Simulation summary

We ran r²SCAN+SOC on neutral In$_\text{i}$ in Al4 Ca2 In1 Pt3 (P$\bar{4}$m2, tetragonal) (30-atom cell, from the pure elements) (remark: doubtful: it includes the strain energy of another functional's geometry) and found that its formation enthalpy is 1.4 eV.